DFT-HSE06 gives InSb3Se6 in P2_1/m a calculated minimum direct band gap of 0.64 eV.
DFT-HSE06 predicts that SeTe2Zn3 in Cc has a calculated minimum direct band gap of 2.23 eV.